First-principles data

At the anisotropic Eliashberg theory in r2SCAN level, MoZr5 (#12) (spin-orbit: if heavy) shows an anisotropic Eliashberg Tc with the r2SCAN functional (incl. SOC correction, if any) of 8.6 K.
According to DFT-r2SCAN, Bi4Cu2Co2Hf3 (#115) has a heat of formation of -0.17 eV atom⁻¹.
At the DFT-r2SCAN level, Al4Re4W (#139) shows a bulk modulus of 245 GPa.
At the DFT-r2SCAN level, ScTaO4 (P-421m) shows a shear modulus G of 106 GPa and a modulus of elasticity of 272 GPa.
According to r2SCAN+rVV10, CuRbTeS3 (#14) has a bulk modulus of 24 GPa.
According to r2SCAN+rVV10, CuN2H4 (#12) has a D_calc of 2.87 g/cc, an E_hull (compound itself excluded from the hull) of 184 meV atom⁻¹ and an atomisation energy per atom of 3.38 eV atom⁻¹.
At the the Bethe-Salpeter equation (on r2SCAN's bands) level, HfZnO3 (#167) shows a Bethe-Salpeter binding energy Eb of the first singlet exciton of 0.248 eV, a f_osc (first bright exciton, optimal polarization) of 2.5 per nm³, a total oscillator strength of the lowest bright exciton of 1.65 per nm³, an energy of the first non-dark singlet exciton relative to the lowest singlet of 0.000 meV and an E(first bright exciton) − E(S1) of 0.000 meV.
At the HSEsol level, GaGe3PS6 (#160) shows a calculated VBM–CBM gap of 1.99 eV.
According to DFT-PBEsol, CrAcO3 (#221) has a volume of 11.8 A^3/atom.
According to ensemble Monte Carlo (on r2SCAN's valleys corrected by HSE06), CuPt-ordered In0.5Ga0.5P (#160) (bands: hse06, direction: fastest, kelvin: 600, field: 100, length: 50) has a peak drift velocity vp of electrons at 600 K of 1.35 10⁷ cm/s, an electric field to reach 90% of the maximum electron drift velocity at 600 K of 14 kV/cm, a field of maximum electron drift velocity E_peak (T = 600 K) of 20 kV/cm, a relative decrease in electron velocity between the peak-velocity field and twice that field at 600 K of 24 %, a drift velocity of electrons at 600 K in an electric field of 100 kV/cm of 0.77 10⁷ cm/s and an electron ⟨E⟩ at 100 kV/cm, 600 K of 0.652 eV.
According to DFT-r2SCAN, Al3Tc3Hf2Sc4 (#164) has a total magnetic moment per atom of 0.00 Bohr magnetons per atom.
At the r2SCAN+DMFT at 600 K with a fixed double counting level, Fe3Te (#59) (double counting: fixed, bands: r2scan, kelvin: 600) shows a relative change in ρ at one-tenth of the assumed scattering rate of 3 %, a thermoelectric power factor S²σ of the paramagnetic phase at 600 K from DMFT of 0.0 μW/(cm K²) and a paramagnetic-state electron thermal conductivity at 600 K from dynamical mean-field theory of 7.8 W/m·K.
At the DFT-r2SCAN level, V3B4 (Immm) shows a bulk modulus of 292 GPa.
At the DFT-r2SCAN level, In2BiS4 (#126) shows a bulk modulus of 19 GPa.
At the r2SCAN+rVV10 level, TlBaGaTe5 (I4/mcm) shows a heat of formation of -0.74 eV atom⁻¹.
At the DFT-r2SCAN level, Al2GaNi2 (#156) shows a volume of 13.5 A^3/atom.
According to DFT-HSE06, β-KSiH3 has a calculated minimum direct energy gap of 2.83 eV.
According to DFT-HSE06, Ni12O13 (#148) has a volume of 9.3 A^3/atom.
At the DFT-r2SCAN level, the Ge4Se3 (11-20) surface (#162) shows a surface energy γ of 0.44 J/m².
At the DFT-r2SCAN level, PbPt2Sc (#194) shows a shear modulus G of 28 GPa and a modulus of elasticity of 78 GPa.
At the a fit to the RPA's screening (on r2SCAN's bands) level, SrCs3SiS4I (#14) shows a range-separation parameter of 1.18 Å⁻¹.
At the r2SCAN+rVV10 level, B3AsSe2 (#160) shows a D_calc of 4.78 g/cc and an atomisation energy per atom of 4.71 eV atom⁻¹.
At the DFT-r2SCAN level, Hf2TiO6 (Pbcn) shows a D_calc of 8.04 g/cc and an E_hull (compound itself excluded from the hull) of 37 meV atom⁻¹.
According to DFT-r2SCAN, TiCeN2 (#12) has a D_calc of 7.07 g/cc, an E_hull (compound itself excluded from the hull) of 40 meV atom⁻¹, an atomisation energy per atom of 6.34 eV atom⁻¹ and an electronic density of states at the Fermi level N(EF) of 0.78 per eV per atom.